Computed values

## antiparallel bilayer of boron phosphide in Ab Ba stacking, sites lettered from the bottom, anions in capitals
r2SCAN+rVV10 results
perpendicular distance between facing atomic planes of neighbouring layers: 4.034 Å
rigid-layer breathing mode frequency: 59.0 cm⁻¹

## α-In2Se3-type Al2Te3 bilayer with AbBcA BaCcB stacking and the fourfold-coordinated cations of both layers away from the interface, sites lettered from the bottom, anions in capitals
r2SCAN+rVV10 results
remark: not checked against measurements
perpendicular distance between facing atomic planes of neighbouring layers: 3.521 Å
electrostatic potential offset between vacuum plateaus (top minus bottom): 41.7 mV
interlayer C-mode frequency (rigid-layer approximation): 11.4 cm⁻¹
rigid-layer breathing mode frequency: 20.3 cm⁻¹
interlayer electrostatic potential difference (top minus bottom, averaged over each layer's atoms): 37.4 mV
bottom-to-top interlayer electron transfer Δn: -0.76 ×10¹² cm⁻²

## bilayer of H-WSeTe (Te-W-Se from the bottom) on H-WSeTe (Se-W-Te from the bottom) in AbA BaB stacking, sites lettered from the bottom, anions in capitals
optB86b-vdW results
remark: not checked against measurements; sensitive to the choice of valence shells
perpendicular distance between facing atomic planes of neighbouring layers: 3.456 Å

## a bilayer of α-In2Se3-type Ga2Te3 (fourfold side up) on α-In2Se3-type Ga2Te3 (fourfold side down) in AbBcA AbCcA stacking, sites lettered from the bottom, anions in capitals
LDA results
remark: not checked against measurements; rough, as the gap is nearly or fully closed; a layer's own planes slip at some shifts, so it may keep its form only by symmetry
perpendicular distance between facing atomic planes of neighbouring layers: 3.956 Å

## SeMoS/SMoSe bilayer of Janus MoSSe in the AbA BcB configuration, under a vertical pressure of 4 GPa, sites lettered from the bottom, anions in capitals
LDA results
remark: not checked against measurements
perpendicular distance between facing atomic planes of neighbouring layers: 2.564 Å
electrostatic potential offset between vacuum plateaus (top minus bottom): -153.6 mV
interlayer C-mode frequency (rigid-layer approximation): 33.6 cm⁻¹
rigid-layer breathing mode frequency: 55.8 cm⁻¹
K-point splitting of the top two valence bands: 165 meV
interlayer electrostatic potential difference (top minus bottom, averaged over each layer's atoms): -149.4 mV

## bilayer of HfSSe (S-Hf-Se from the bottom) on HfSSe (Se-Hf-S from the bottom) in AcB CbA stacking, sites lettered from the bottom, anions in capitals
r2SCAN+rVV10 results
remark: not checked against measurements
perpendicular distance between facing atomic planes of neighbouring layers: 3.151 Å
interlayer C-mode frequency (rigid-layer approximation): 9.9 cm⁻¹
rigid-layer breathing mode frequency: 27.5 cm⁻¹

## a parallel bilayer of GaSe in AbbA BccB stacking, at +4% biaxial strain, sites lettered from the bottom, anions in capitals
LDA results
remark: not checked against measurements
perpendicular distance between facing atomic planes of neighbouring layers: 2.991 Å
electrostatic potential offset between vacuum plateaus (top minus bottom): -18.3 mV
interlayer C-mode frequency (rigid-layer approximation): 16.0 cm⁻¹
rigid-layer breathing mode frequency: 26.6 cm⁻¹
interlayer electrostatic potential difference (top minus bottom, averaged over each layer's atoms): -22.3 mV

## bilayer of BiTeBr (Te-Bi-Br from the bottom) in AbC AbC stacking, sites lettered from the bottom, anions in capitals
rev-vdW-DF2 results
remark: not checked against measurements; sensitive to the choice of valence shells
perpendicular distance between facing atomic planes of neighbouring layers: 3.034 Å

## a bilayer of GaSe-type GaInTe2 (Te-Ga-In-Te from the bottom) on GaSe-type GaInTe2 (Te-In-Ga-Te from the bottom) in AbbA BccB stacking, sites lettered from the bottom, anions in capitals
optB86b-vdW results
remark: not checked against measurements; sensitive to the choice of valence shells
perpendicular distance between facing atomic planes of neighbouring layers: 3.326 Å

## bilayer of GaSe-type In2SeTe (Se-In-In-Te from the bottom) in AbbA CbbC stacking, sites lettered from the bottom, anions in capitals
r2SCAN+rVV10 results
perpendicular distance between facing atomic planes of neighbouring layers: 3.208 Å
interlayer C-mode frequency (rigid-layer approximation): 12.6 cm⁻¹
rigid-layer breathing mode frequency: 20.2 cm⁻¹

## ZrSSe (S-Zr-Se upward) on ZrS2, AbC AcB stacked heterobilayer, sites lettered from the bottom, anions in capitals, strained to a common lattice
optB86b-vdW results
remark: not checked against measurements; sensitive to the choice of valence shells
perpendicular distance between facing atomic planes of neighbouring layers: 2.997 Å

## an antiparallel bilayer of CdI2-type CaCl2 in AbC AcB stacking, sites lettered from the bottom, anions in capitals
optB86b-vdW results
remark: not checked against measurements
perpendicular distance between facing atomic planes of neighbouring layers: 2.922 Å
electrostatic potential offset between vacuum plateaus (top minus bottom): -68.6 mV
interlayer C-mode frequency (rigid-layer approximation): 22.6 cm⁻¹
rigid-layer breathing mode frequency: 39.5 cm⁻¹
interlayer electrostatic potential difference (top minus bottom, averaged over each layer's atoms): -64.8 mV

## bilayer of ZrSSe (S-Zr-Se from the bottom) in AbC AbC stacking, sites lettered from the bottom, anions in capitals
optB86b-vdW results
remark: not checked against measurements; sensitive to the choice of valence shells
perpendicular distance between facing atomic planes of neighbouring layers: 2.956 Å

## two-layer GaS in parallel orientation (lower layer AbbA, upper layer BccB), at -2% biaxial strain, sites lettered from the bottom, anions in capitals
rev-vdW-DF2 results
remark: not checked against measurements
perpendicular distance between facing atomic planes of neighbouring layers: 3.149 Å
electrostatic potential offset between vacuum plateaus (top minus bottom): -18.7 mV
interlayer C-mode frequency (rigid-layer approximation): 15.5 cm⁻¹
rigid-layer breathing mode frequency: 29.9 cm⁻¹
interlayer electrostatic potential difference (top minus bottom, averaged over each layer's atoms): -18.2 mV

## bilayer of PtSSe (S-Pt-Se from the bottom) in AbC BaC stacking, sites lettered from the bottom, anions in capitals
r2SCAN+rVV10 results
perpendicular distance between facing atomic planes of neighbouring layers: 2.919 Å
interlayer C-mode frequency (rigid-layer approximation): 18.6 cm⁻¹
rigid-layer breathing mode frequency: 27.3 cm⁻¹

## bilayer of BiTeI (I-Bi-Te from the bottom) on BiTeI (Te-Bi-I from the bottom) in AbC AcB stacking, sites lettered from the bottom, anions in capitals
optB86b-vdW results
remark: not checked against measurements; sensitive to the choice of valence shells
perpendicular distance between facing atomic planes of neighbouring layers: 3.292 Å

## a bilayer of α-In2Se3-type In2S3 (fourfold side down) on α-In2Se3-type In2S3 (fourfold side up) in AcBbA BcCaB stacking, under a vertical pressure of 8 GPa, sites lettered from the bottom, anions in capitals
optB86b-vdW results
remark: not checked against measurements; a layer's own planes slip at some shifts, so it may keep its form only by symmetry
perpendicular distance between facing atomic planes of neighbouring layers: 2.318 Å
electrostatic potential offset between vacuum plateaus (top minus bottom): 43.2 mV
interlayer C-mode frequency (rigid-layer approximation): 33.8 cm⁻¹
rigid-layer breathing mode frequency: 55.7 cm⁻¹
interlayer electrostatic potential difference (top minus bottom, averaged over each layer's atoms): 52.1 mV

## bilayer of GaSe-type Ga2SeTe (Te-Ga-Ga-Se from the bottom) on SnSe2 in AbC AccA stacking, sites lettered from the bottom, anions in capitals, strained to a common lattice
rev-vdW-DF2 results
remark: not checked against measurements; rough, as the gap is nearly or fully closed; sensitive to the choice of valence shells
perpendicular distance between facing atomic planes of neighbouring layers: 3.159 Å

## HfSSe/HfS2 van der Waals bilayer in AbC AbC stacking, upper HfSSe layer with S facing HfS2, Se facing vacuum and Hf in between, sites lettered from the bottom, anions in capitals, strained to a common lattice
LDA results
remark: not checked against measurements
perpendicular distance between facing atomic planes of neighbouring layers: 2.799 Å
electrostatic potential offset between vacuum plateaus (top minus bottom): -25.5 mV
interlayer C-mode frequency (rigid-layer approximation): 17.2 cm⁻¹
rigid-layer breathing mode frequency: 34.3 cm⁻¹